First-principles data

CdAc3P3Te (space group R3m, rhombohedral) was studied in r²SCANh, where its formation energy equals -1.47 eV per atom. Ra3H (space group P6322, hexagonal) was studied in DFT (r2SCAN), where its formation energy equals -0.14 eV per atom.